With r2SCAN+U shifted to the HSE06 gap, we obtain for SrCaCrNbO<sub>6</sub> (space group Pc) a long-wavelength limit of the optical refractive index n<sub>∞</sub> of 2.15, an ε<sub>∞</sub> of 4.63, an index of refraction at 589 nm of 2.22, a long-wavelength birefringence of 0.007, a Δn at 589 nm of 0.007 and an Abbe value of 24. With r²SCAN, we obtain for Sr<sub>2</sub>Pt<sub>2</sub>Sn (space group C2/c) a D(E<sub>F</sub>) of 0.52 per eV per atom. Calculations on Rh2TaGe (space group I4/mmm) with r²SCAN yield a principal component of the electric field gradient at the rhodium site of 1.19 ×10²¹ V/m², an EFG asymmetry parameter η at the Rh site of 0.00, a principal component of the electric field gradient at the tantalum site of -4.96 ×10²¹ V/m², an EFG asymmetry parameter η at the Ta site of 0.00, a magnitude of the Ta quadrupole coupling constant of 381 MHz and a Ta NQR frequency ν<sub>NQR</sub> (highest line) of 81.5 MHz. With r2SCAN+rVV10, we obtain for Rb4KTl3Cl8 (space group R-3m) a hull distance of 19 meV/atom, a cohesive energy per atom of 3.23 eV per atom, a density ρ of 3.97 g/cm³ and a formation enthalpy with spin-orbit coupling of -1.829 eV per atom. Calculations on ScCrAl<sub>5</sub> (space group P4/mmm) with r²SCAN yield a free-carrier plasma energy without interband screening of 3.47 eV, a lowest of the three principal unscreened plasma energies of 1.95 eV, a position of the lowest plasmon resonance of 15.76 eV, a localized surface plasmon resonance quality factor −ε<sub>1</sub>/ε<sub>2</sub> at 633 nm of 0.20, a solar absorptance at zero transmittance of 41 % and a daylight transmittance of a 10 nm film of 21 %. Calculations on ScMgAu<sub>4</sub> (space group C2/m) with r²SCAN (remark: metallic, and in good metals electrons carry most of the heat) yield a K/G of 3.17, a v<sub>l</sub> of 3.54 km s⁻¹, a shear-wave speed c<sub>s</sub> of 1.67 km s⁻¹, an average sound velocity of 1.88 km s⁻¹, a Debye temperature of 213 K and an amorphous limit of the lattice thermal conductivity of 0.56 W/m·K. With r2SCAN shifted to the HSE06 gap, we obtain for YVNi<sub>2</sub>Sn<sub>2</sub> (space group Pmn2<sub>1</sub>) a n<sub>a</sub>(589 nm) of 3.83, a b-axis refractive index at 589 nm of 3.97 and a refractive index for 589 nm light polarised parallel to the c-axis of 3.89. Calculations on MoFe<sub>3</sub>Pt<sub>4</sub> (space group Pmma) with r²SCAN yield a formation energy from the elements of -0.29 eV per atom. With r²SCAN, we obtain for RaSrLuBiO<sub>6</sub> (space group Pc) an average Ra Bader charge of 1.61 e, an average Sr Bader charge of 1.64 e, an average Lu Bader charge of 2.19 e, an average Bi Bader charge of 2.58 e and an average O Bader charge of -1.34 e. With r²SCAN, we obtain for Mg2NbN3 (space group C2/c) an elastic constant C<sub>11</sub> of 282 GPa, an elastic constant C<sub>12</sub> of 99.0 GPa, an elastic constant C<sub>13</sub> of 78.7 GPa, an elastic constant C<sub>22</sub> of 209 GPa, an elastic constant C<sub>23</sub> of 136 GPa and an elastic constant C<sub>33</sub> of 287 GPa. With r²SCAN, we obtain for ScCoNiZn (space group F-43m) a R(450 nm) of 51 %, a R(550 nm) of 58 %, a R(633 nm) of 60 % and a R(650 nm) of 60 %. With r²SCAN, we obtain for Ta<sub>3</sub>Ir (space group Pm-3n) a real part of the dielectric function at 633 nm of 7.0 and an imaginary part of the relative permittivity at 633 nm of 36. Calculations on chalcopyrite copper gallium telluride (space group I-42d) with r2SCAN+rVV10 shifted to the HSE06 gap yield a long-wavelength limit of the optical refractive index n<sub>∞</sub> of 3.19, an ε<sub>∞</sub> of 10.2, an index of refraction at 589 nm of 4.07, a long-wavelength birefringence of 0.017, a Δn at 589 nm of 0.023 and a photon energy at which the direct absorption coefficient reaches 1 μm⁻¹ of 1.45 eV. Measurements on it find a refractive index of 2.83 (at 2480 nm) and an electronic permittivity of 8 (298 K, from refractive index squared). Calculations on CaRuSn4 (space group I4/mcm) with r²SCAN yield an average Ca Bader charge of 1.36 e, an average Ru Bader charge of -0.89 e and an average Sn Bader charge of -0.12 e. Calculations on C<sub>18</sub>H<sub>10</sub>N<sub>2</sub>S<sub>2</sub> (space group Pmn2<sub>1</sub>) with r2SCAN+rVV10 yield a calculated energy gap of 2.35 eV. Calculations on HfVSi (space group Pnma) with r²SCAN yield a mean atomic volume of 15.8 Å³ per atom. With r2SCAN+rVV10, we obtain for SrCaNiSi (space group R3m) a D(E<sub>F</sub>) of 0.76 per eV per atom. Calculations on La(OH)<sub>2</sub>F (space group P2<sub>1</sub>/m) with HSE06 yield a calculated energy gap of 6.29 eV. Calculations on LaAuAl (space group P-6m2) with r²SCAN yield a free-carrier plasma energy without interband screening of 2.88 eV, a lowest of the three principal unscreened plasma energies of 2.69 eV, a position of the lowest plasmon resonance of 12.10 eV, a localized surface plasmon resonance quality factor −ε<sub>1</sub>/ε<sub>2</sub> at 633 nm of 0.11, a solar absorptance at zero transmittance of 45 % and a daylight transmittance of a 10 nm film of 30 %. Calculations on Ca3Cu2Au4 (space group C2/m) with r²SCAN yield a free-carrier plasma energy without interband screening of 4.86 eV, a lowest of the three principal unscreened plasma energies of 3.79 eV, a position of the lowest plasmon resonance of 8.17 eV, a localized surface plasmon resonance quality factor −ε<sub>1</sub>/ε<sub>2</sub> at 633 nm of 0.39, a solar absorptance at zero transmittance of 38 % and a daylight transmittance of a 10 nm film of 34 %. Calculations on Ag7SeS3 (space group Cm) with r²SCAN yield a ρλ product along the least favorable axis of 161 ×10⁻¹⁶ Ω m². With r²SCAN, we obtain for Pd7InP2Te2 (space group I4/mmm) a free-carrier plasma energy without interband screening of 4.82 eV, a lowest of the three principal unscreened plasma energies of 1.76 eV, a position of the lowest plasmon resonance of 15.39 eV, a localized surface plasmon resonance quality factor −ε<sub>1</sub>/ε<sub>2</sub> at 633 nm of 0.58, a solar absorptance at zero transmittance of 32 % and a daylight transmittance of a 10 nm film of 21 %. Calculations on K<sub>3</sub>Ce<sub>3</sub>HgSe<sub>8</sub> (space group C2/m) with r2SCAN+rVV10 yield a D(E<sub>F</sub>) of 0.74 per eV per atom. With r²SCAN, we obtain for Mg5NbIr6 (space group Immm) a Nb-4d N(E<sub>F</sub>) per eV per Nb atom of 0.40 and an Ir-5d N(E<sub>F</sub>) per eV per Ir atom of 0.34.